DFT results

With EAM (force field), we obtain for Co8Pt3Fe [P2/m, monoclinic] a K_0 of 190 GPa.
With PBEsol, we obtain for TiBaSe3 [P3m1, trigonal] a K_0 of 56 GPa.
Calculations on Cd4Au [I4/m, tetragonal] (constrained to the AuAg4 lattice) with SevenNet-l3i5 (machine-learned potential) yield a K_0 of 137 GPa.
With PET-OMat-S (machine-learned potential), we obtain for FePd2Ni6 [C2/m] a K_0 of 165 GPa.
Calculations on Ga2NbTa2 [P4/mbm, tetragonal] with PET-OMat-S (machine-learned potential) yield a K_0 of 177 GPa.
With PET-OMat-S (machine-learned potential), we obtain for SnPdAg [F-43m, cubic] a K_0 of 83 GPa.
Calculations on Ir3Fe [I4/mmm, tetragonal] with r2SCAN yield a K_0 of 312 GPa.
Calculations on Ni3Pt2Co2 [C2/m, monoclinic] with r2SCAN yield a K_0 of 222 GPa.
Calculations on C20H28Br2O4 [P2_1/c, monoclinic] with rVV10 yield a K_0 of 13 GPa.
Calculations on Ti2TaC [Cmmm, orthorhombic] with PBEsol yield a K_0 of 157 GPa.
With PBEsol, we obtain for PbNiCl6 [R-3, rhombohedral] a K_0 of 29 GPa.
Calculations on ScCd3AlO6 [R3m] with MACE-MPA-0 (machine-learned potential) yield a K_0 of 125 GPa.
With PET-OMat-S (machine-learned potential), we obtain for TiCr2MnSe6 [R3, rhombohedral] a K_0 of 61 GPa.
With PBEsol, we obtain for SnZnMg [P6_3/mmc, hexagonal] a K_0 of 57 GPa.
With PBEsol, we obtain for Ca2SF2 [P-3m1, trigonal] a K_0 of 73 GPa.
With r2SCAN, we obtain for alpha′-Ag3In [Pm-3m] a K_0 of 92 GPa.
With PBEsol, we obtain for W2HfN [P4/nmm, tetragonal] (constrained to the HfTa2N lattice) a K_0 of 205 GPa.
With PBEsol, we obtain for Pt6CrV [P4/mmm, tetragonal] a K_0 of 269 GPa.
With HSE06, we obtain for AlCu2Nb [P4/mmm, tetragonal] a K_0 of 147 GPa.
With PBEsol, we obtain for Ni8MoV [P4/m, tetragonal] a K_0 of 246 GPa.
Calculations on TlSbF6 [R-3, rhombohedral] with PET-MAD-S 1.6 (machine-learned potential) yield a K_0 of 19 GPa.
Calculations on NbC [Fm-3m] (on the lattice of HfC) with LDA yield a K_0 of 229 GPa. In the lab, unstrained NbC (Fm-3m) shows a bulk modulus of 296 GPa.
With rVV10, we obtain for MnGeF4 [R-3m, rhombohedral] a K_0 of 98 GPa.
Calculations on Fe9Co2Pt [P4/mmm] with LDA yield a K_0 of 229 GPa.
Calculations on VAg3S3Te [R3m, rhombohedral] with PBEsol yield a K_0 of 28 GPa.
Calculations on AgCrTe2 [R-3m] with r2SCAN yield a K_0 of 47 GPa.
Calculations on ZnK2H4 [I4/mmm, tetragonal] with SevenNet-0 (machine-learned potential) yield a K_0 of 26 GPa.
With PET-OMAD-S (machine-learned potential), we obtain for AlScY6N8 [P2/m, monoclinic] a K_0 of 172 GPa.
With r2SCAN, we obtain for In2Ru8NbSc5 [P2/m, monoclinic] a K_0 of 171 GPa.
With r2SCAN, we obtain for FeV2Ti [Immm, orthorhombic] a K_0 of 199 GPa.
Calculations on W [Im-3m, cubic] with r2SCAN yield a K_0 of 320 GPa. As measured, it has a bulk modulus of 299 GPa (single crystal, from elastic constants).
With MACE-MPA-0 (machine-learned potential), we obtain for PtCr2WC [P4/mmm, tetragonal] (constrained to the WCr2PtN lattice) a K_0 of 319 GPa.